(101) CsSH surface [#87], terminated by H over CsS2H / r2SCAN+rVV10 / filled surface states above valence top: 0.12 eV / tensile surface stress averaged over directions: 0.2 N/m
(010) Sr2TmTaO6 surface [#14], terminated by O over O and SrO / DFT (r2SCAN) (remark: 4f levels left out) / filled surface states above valence top: 0.71 eV / tensile surface stress averaged over directions: 1.0 N/m